Simulation summary

formula & symmetry & functional & result \\
\hline
BaBeI$_4$ & P4/nbm, No. 125 & r²SCAN+rVV10 & crystallographic density D$_x$ 4.60 g cm⁻³; energy above the convex hull of competing phases 40 meV per atom; atomisation energy per atom 3.32 eV atom⁻¹ \\
BaAu$_2$In & Cmcm, No. 63 & DFT-PBE & crystallographic density D$_x$ 9.73 g cm⁻³; energy above the convex hull of competing phases 97 meV per atom; atomisation energy per atom 3.12 eV atom⁻¹; DOS(E$_F$) 0.53 per eV per atom \\
Ba$_4$Gd$_2$Co$_2$O$_{11}$ & C2, No. 5 & DFT-r2SCAN & crystallographic density D$_x$ 6.04 g cm⁻³; atomisation energy per atom 5.63 eV atom⁻¹ \\
GdHg$_2$Tl & Fm-3m, No. 225 & DFT-r2SCAN & crystallographic density D$_x$ 12.68 g cm⁻³; atomisation energy per atom 2.08 eV atom⁻¹; DOS(E$_F$) 0.331 per eV per atom \\
AgFeCl$_5$ & P-1, No. 2 & r²SCAN+rVV10 & crystallographic density D$_x$ 3.25 g cm⁻³; energy above the convex hull of competing phases 10 meV per atom; atomisation energy per atom 2.98 eV atom⁻¹ \\
CsCrOF2 & Cmcm & r²SCAN+rVV10 & crystallographic density D$_x$ 4.61 g cm⁻³; energy above the convex hull of competing phases 241 meV per atom; atomisation energy per atom 4.53 eV atom⁻¹ \\
LiMgF$_3$ & R-3, No. 148 & DFT-r2SCAN & crystallographic density D$_x$ 2.92 g cm⁻³; atomisation energy per atom 4.72 eV atom⁻¹ \\
Mn2Co2Zn & P41212 & DFT-r2SCAN & crystallographic density D$_x$ 7.64 g cm⁻³; atomisation energy per atom 3.55 eV atom⁻¹; DOS(E$_F$) 0.51 per eV per atom \\
La3O4I & P4/mmm & r²SCAN+rVV10 & crystallographic density D$_x$ 6.11 g cm⁻³; energy above the convex hull of competing phases 7 meV per atom; atomisation energy per atom 6.69 eV atom⁻¹ \\
Zr2TiO3 & P-6 & DFT-r2SCAN & crystallographic density D$_x$ 6.44 g cm⁻³; atomisation energy per atom 6.93 eV atom⁻¹; DOS(E$_F$) 0.047 per eV per atom \\
LiBeAl$_2$ & Cmcm, No. 63 & DFT-r2SCAN & crystallographic density D$_x$ 1.93 g cm⁻³; atomisation energy per atom 3.17 eV atom⁻¹; DOS(E$_F$) 0.28 per eV per atom \\
CaEu$_4$N$_3$ & R3m, No. 160 & DFT-r2SCAN & crystallographic density D$_x$ 6.37 g cm⁻³; energy above the convex hull of competing phases 10 meV per atom; atomisation energy per atom 4.13 eV atom⁻¹; DOS(E$_F$) 0.94 per eV per atom \\
ThHfO4 & I41/amd & r²SCAN+rVV10 & crystallographic density D$_x$ 10.44 g cm⁻³; energy above the convex hull of competing phases 140 meV per atom; atomisation energy per atom 7.99 eV atom⁻¹ \\
strontium aluminum niobate & Fm-3m, No. 225 & DFT-r2SCAN & crystallographic density D$_x$ 5.50 g cm⁻³; energy above the convex hull of competing phases -49 meV per atom; atomisation energy per atom 6.36 eV atom⁻¹ \\
Cs$_4$ZrSe$_4$ & P-42$_1$c, No. 114 & DFT-PBE & crystallographic density D$_x$ 3.84 g cm⁻³; atomisation energy per atom 3.49 eV atom⁻¹ \\
NiSi$_3$P$_4$ & P-43m, No. 215 & DFT-PBE & crystallographic density D$_x$ 3.13 g cm⁻³; energy above the convex hull of competing phases 18 meV per atom; atomisation energy per atom 4.29 eV atom⁻¹ \\